Simulation summary

Calculations on Ag2CdSnS4 (space group Ama2) (on the lattice of Ag2ZnSnS4) with PBE0 yield a computed Eg (direct) of 1.874 eV.
With r²SCAN, we obtain for LaMnIn5 (space group P4/mmm) (+0.5% biaxial strain in the (100) plane) (remark: doubtful) a mean in-plane stress (negative in compression) of 0.585 GPa.
With r²SCAN, we obtain for Cu4SnGeTe6 (space group Cm) (+1% uniaxial strain along [010], other dimensions held) an average nearest-neighbor distance ⟨dNN⟩ of 2.593 angstrom, a minimum distance from Sn to its nearest neighbors of 2.776 angstrom and a distance from tin to the furthest atom in its first coordination sphere of 2.866 angstrom.
Calculations on Sc2OsNi (space group P4/mmm) with GGA-PBEsol yield a computed band gap of 0.00 eV.